Relaxed structures from a DFT study of these cases:
- bulk polar (Pca21) HfO2; stress-free
- bulk hcp Zr; stress-free
- a shorted capacitor of polar (Pca21) HfO2 (001) between Zr(0001) electrodes; 8 cation planes thick, hcp Zr strained to fit the film, abrupt single-domain model

They can include metastable forms, forms that only their symmetry keeps from distorting, and reference structures, such as a clean host or a free molecule. Many lattices were held, and may come from another functional. Learned potentials proposed many of the starting structures, and made any amorphous part.

A periodic stack of film and electrode (48 Hf, 96 O and 40 Zr atoms), relaxed in r2SCAN+rVV10 with its third lattice vector free:
184
Lattice="5.2214 0 0 0 15.0354 0 -0.2463 4.3796 31.4402" pbc="T T T"
Hf 0.019 5.273 0.009
Hf 5.032 10.247 -0.003
Hf 2.407 12.881 -0.003
Hf 5.007 0.056 0.068
Hf 2.407 8.03 0.085
O 0.741 1.903 0.417
O 3.353 6.173 0.445
O 3.277 11.226 0.729
O 0.665 11.897 0.745
O 3.379 1.144 0.793
O 0.765 6.943 0.798
O 4.098 3.854 1.099
O 1.493 4.213 1.102
O 3.998 8.902 1.274
O 1.335 9.345 1.329
O 3.941 13.778 1.323
O 1.375 14.23 1.269
Hf 0.202 2.839 2.392
Hf 2.815 5.242 2.395
Hf 0.196 7.946 2.559
Hf 2.793 10.248 2.562
Hf 0.179 12.881 2.564
Hf 2.805 15.177 2.554
O 1.933 1.895 3.112
O 4.545 6.19 3.116
O 4.58 1.163 3.174
O 1.971 6.922 3.176
O 1.941 11.939 3.247
O 4.551 11.188 3.25
O 3.849 3.838 3.646
O 1.236 4.245 3.645
O 3.863 8.848 3.794
O 1.264 9.269 3.82
O 3.872 13.855 3.817
O 1.252 14.276 3.793
Hf 2.459 2.887 4.948
Hf 5.07 5.198 4.949
Hf 2.461 7.884 5.044
Hf 5.071 15.238 5.043
Hf 5.064 10.217 5.073
Hf 2.454 12.905 5.072
O 3.3 1.179 5.665
O 0.717 1.92 5.67
O 3.328 6.168 5.672
O 0.69 6.908 5.667
O 3.301 11.185 5.73
O 0.691 11.937 5.728
O 4.017 3.829 6.217
O 1.407 4.258 6.216
O 4.001 8.835 6.3
O 1.393 9.249 6.306
O 4.004 13.872 6.302
O 1.39 14.286 6.297
Hf 0.202 2.891 7.506
Hf 2.813 5.197 7.507
Hf 0.192 7.877 7.546
Hf 2.801 15.246 7.543
Hf 2.796 10.211 7.563
Hf 0.184 12.91 7.561
O 4.572 1.178 8.183
O 1.946 1.922 8.207
O 4.556 6.167 8.21
O 1.96 6.909 8.189
O 4.56 11.184 8.216
O 1.95 11.937 8.213
O 3.869 3.829 8.777
O 1.258 4.259 8.777
O 3.866 8.835 8.8
O 1.25 9.249 8.802
O 3.861 13.873 8.796
O 1.255 14.286 8.794
Hf 5.072 15.243 10.048
Hf 2.458 2.895 10.054
Hf 5.069 5.194 10.056
Hf 2.459 7.882 10.055
Hf 5.064 10.213 10.058
Hf 2.455 12.907 10.053
O 0.708 1.917 10.742
O 3.32 6.174 10.748
O 0.696 6.914 10.706
O 3.297 11.183 10.711
O 0.687 11.939 10.704
O 3.307 16.208 10.693
O 4.014 3.829 11.332
O 1.403 4.262 11.329
O 3.996 8.843 11.303
O 1.391 9.255 11.302
O 4.004 13.869 11.291
O 1.388 14.279 11.293
Hf 2.793 15.231 12.54
Hf 0.218 2.881 12.597
Hf 2.825 5.21 12.599
Hf 0.181 7.895 12.553
Hf 2.789 10.226 12.566
Hf 0.176 12.894 12.554
O 1.937 6.916 13.234
O 4.548 11.182 13.208
O 1.934 11.941 13.203
O 4.553 16.206 13.217
O 1.983 1.923 13.256
O 4.584 6.172 13.274
O 3.856 8.835 13.812
O 1.226 9.258 13.811
O 3.836 13.867 13.794
O 1.245 14.285 13.796
O 3.908 3.819 13.883
O 1.295 4.274 13.879
Hf 5.041 15.179 15.045
Hf 2.462 2.901 15.119
Hf 5.064 5.188 15.13
Hf 2.427 7.94 15.062
Hf 5.007 10.229 15.109
Hf 2.399 12.898 15.095
O 3.346 6.201 15.692
O 3.26 11.188 15.685
O 0.664 11.926 15.709
O 0.735 16.927 15.657
O 3.448 16.335 15.928
O 0.839 6.779 15.958
O 3.861 8.859 16.329
O 1.314 9.26 16.284
O 3.944 13.842 16.26
O 1.262 14.271 16.309
O 3.906 3.92 16.48
O 1.3 4.17 16.458
Hf 0.076 2.691 17.494
Hf 2.65 5.394 17.524
Hf 0.087 8.017 17.548
Hf 2.729 15.088 17.528
Hf 2.651 10.34 17.576
Hf 0.081 12.82 17.599
O 3.705 6.995 18.232
O 1.142 16.145 18.204
O 1.179 6.283 18.732
O 3.844 16.854 18.709
O 1.07 3.476 19.109
O 3.641 4.649 19.157
Zr 2.366 8.003 19.729
Zr 5.04 9.944 19.744
Zr 2.475 13.247 19.747
Zr 5.005 15.126 19.73
Zr 4.655 6.383 20.248
Zr 2.12 16.741 20.163
Zr 4.576 3.256 20.544
Zr 1.911 4.861 20.594
Zr 2.113 10.793 20.99
Zr 4.697 12.417 21.131
Zr 0.909 7.98 22.488
Zr 3.589 15.215 22.578
Zr 3.579 9.186 22.666
Zr 1.074 13.937 22.7
Zr 0.81 16.974 22.953
Zr 3.192 6.198 23.189
Zr 3.327 18.235 23.283
Zr 0.583 4.995 23.455
Zr 0.615 10.927 23.669
Zr 3.214 12.155 23.771
Zr 4.621 7.821 25.368
Zr 2.142 15.15 25.442
Zr 2.004 9.045 25.496
Zr 4.778 13.73 25.682
Zr 4.711 16.726 25.736
Zr 1.943 18.247 25.965
Zr 4.393 4.927 26.255
Zr 1.712 6.16 26.273
Zr 4.315 10.751 26.402
Zr 1.761 11.9 26.455
Zr 3.094 7.781 28.298
Zr 0.465 9.014 28.338
Zr 0.489 15.124 28.288
Zr 3.035 16.653 28.312
Zr 2.989 13.577 28.483
Zr 0.274 18.253 28.538
Zr 2.842 4.806 28.941
Zr 0.248 12.013 29.017
Zr 0.201 6.322 29.347
Zr 2.809 10.477 29.395
O 3.966 15.198 29.653
O 1.32 16.635 29.679
O 1.109 13.772 30.147
O 3.701 18.078 30.135
O 1.171 4.263 30.204
O 3.77 12.558 30.224
Hf 2.378 7.184 31.424
